C5Si4Sn (R3m, No. 160), neutral C on the Si site (C_Si) (site 2 of 4), 30-atom cell, from the pure elements | LDA (remark: doubtful: it includes the strain energy of another functional's geometry) | ΔE_f 4.5 eV
Li3Ti8O16 (P-4m2), neutral N interstitial, 27-atom cell, from the pure elements | PBE (remark: doubtful: it includes the strain energy of another functional's geometry) | ΔE_f 2.8 eV
α-germanium nitride, neutral N vacancy (V_N) (site 3 of 4), 28-atom cell, N-rich | PBE+D3(BJ) (remark: doubtful: it includes the strain energy of another functional's geometry) | ΔE_f 2.3 eV
AsBr3Sr3 (Pm-3m, No. 221), neutral As vacancy (V_As), 28-atom cell, from the pure elements | PET-OMat-S+D3(BJ) (machine-learned potential) | ΔE_f 4.1 eV
HgSeTeZn (R3m, No. 160), neutral Cu at an interstitial site (Cu_i), 28-atom cell, from the pure elements | MACE-MPA-0 (machine-learned potential) | ΔE_f 0.9 eV
In3AlO6 (R3), neutral Al vacancy, 40-atom cell, from the pure elements | SevenNet-l3i5 (machine-learned potential) | ΔE_f 11.7 eV
Ga5AlAsSb5 (Pmm2), neutral Ga interstitial, 24-atom cell, from the pure elements | r²SCAN (remark: doubtful: it includes the strain energy of another functional's geometry) | ΔE_f 2.0 eV
CdS4Zn3 (P3m1, No. 156), neutral Zn vacancy (V_Zn) (site 2 of 3), 32-atom cell, from the pure elements | PBE (remark: doubtful: it includes the strain energy of another functional's geometry) | ΔE_f 3.8 eV
Al3GaIn4Se12 (R3, No. 146), neutral In vacancy (V_In) (site 1 of 4), 40-atom cell, from the pure elements | LDA (remark: doubtful: it includes the strain energy of another functional's geometry) | ΔE_f 4.2 eV
O8Si2TaY (I-4, No. 82), neutral O vacancy (V_O) (site 1 of 2), 24-atom cell, from the pure elements | PBEsol | ΔE_f 5.6 eV
zinc-blende GaAs (F-43m), neutral Ga vacancy, 32-atom cell, Ga-rich | LDA (remark: doubtful: it includes the strain energy of another functional's geometry) | ΔE_f 3.7 eV
C3N3Nb3Ta2W (P31m, No. 157), neutral N self-interstitial (N_i), 36-atom cell, from the pure elements | PET-OMat-S (machine-learned potential) | ΔE_f 3.7 eV
Al5As6Ga (Pmm2, No. 25), neutral As vacancy (V_As) (site 2 of 4), 24-atom cell, from the pure elements | PBEsol | ΔE_f 3.6 eV
Bi3Se4 (R-3m), neutral N interstitial, 28-atom cell, Bi-rich | PET-OMAD-S (machine-learned potential) (remark: doubtful: it includes the strain energy of another functional's geometry) | ΔE_f 1.9 eV
SSeSn (P3m1, No. 156), neutral S on the Se site (S_Se) (site 2 of 2), 24-atom cell, from the pure elements | MACE-MPA-0+D3(BJ) (machine-learned potential) | ΔE_f -0.3 eV
rock-salt SnSe (Fm-3m), neutral Sn-on-Se antisite, 32-atom cell, Se-rich | PBEsol (remark: doubtful) | ΔE_f 2.6 eV
C2HfZr (R-3m, No. 166), neutral Zr on the Hf site (Zr_Hf), under +1% of biaxial strain in the (0001) plane ({111} on the underlying cubic axes), 32-atom cell, from the pure elements | PBE | ΔE_f 0.1 eV
STeZn2 (R3m, No. 160), neutral S on the Te site (S_Te), 28-atom cell, from the pure elements | r²SCAN | ΔE_f -1.0 eV
Ge3Si (P-4m2, No. 115), neutral Si vacancy (V_Si), 32-atom cell, Si-rich | PET-OMat-S (machine-learned potential) | ΔE_f 2.4 eV
IrPdSi4Ti2 (Pm, No. 6), neutral Pd vacancy (V_Pd), 32-atom cell, from the pure elements | LAK (remark: doubtful: it includes the strain energy of another functional's geometry) | ΔE_f 0.6 eV
NbWS2Se2 (P-6m2), neutral S interstitial, 24-atom cell, from the pure elements | PBE+D3(BJ) (remark: doubtful: the cells may differ in a second way, such as a distortion that only some of them made, so their differences needn't come from the stated change) | ΔE_f 1.3 eV
HfSi6Ta2 (C222, No. 21), neutral Ta vacancy (V_Ta), 36-atom cell, from the pure elements | r²SCAN | ΔE_f 4.3 eV
AlInPSb (R3m, No. 160), neutral In vacancy (V_In), 28-atom cell, from the pure elements | PBEsol (remark: doubtful) | ΔE_f 3.6 eV
SeTeZn2 (R3m, No. 160), neutral Te on the Se site (Te_Se), 28-atom cell, from the pure elements | SevenNet-l3i5+D3(BJ) (machine-learned potential) | ΔE_f 0.5 eV
wurtzite aluminum nitride, neutral Al self-interstitial (Al_i), 48-atom cell, Al-rich | PBEsol | ΔE_f 9.4 eV
GeS4Se4Sn3 (P-3m1, No. 164), neutral Kr at an interstitial site (Kr_i), 36-atom cell, from the pure elements | LDA (remark: doubtful: it includes the strain energy of another functional's geometry) | ΔE_f 0.5 eV
Al2B2O7Sr (R32, No. 155), neutral B vacancy (V_B), 36-atom cell, from the pure elements | MACE-MPA-0 (machine-learned potential) | ΔE_f 10.1 eV
CdMgO3Zn (P3m1, No. 156), neutral Zn on the Mg site (Zn_Mg) (site 1 of 2), 36-atom cell, from the pure elements | PBEsol | ΔE_f 2.4 eV
rock-salt hafnium carbide, neutral Hf vacancy (V_Hf), 32-atom cell, Hf-rich | PBE (remark: doubtful: it includes the strain energy of another functional's geometry) | ΔE_f 8.9 eV
4H-ZnS (P63mc), neutral Cu interstitial, 32-atom cell, S-rich | MACE-MPA-0 (machine-learned potential) | ΔE_f 1.4 eV
hollandite-type Ir4KO8 (I4/m, No. 87), neutral Ir vacancy (V_Ir), 26-atom cell, from the pure elements | MACE-MPA-0 (machine-learned potential) | ΔE_f 1.2 eV
RuBr3 (ruthenium(III) bromide) (P63/mcm, No. 193), neutral Ru vacancy (V_Ru), 24-atom cell, Ru-rich | SCAN (remark: doubtful: it includes the strain energy of another functional's geometry) | ΔE_f 1.9 eV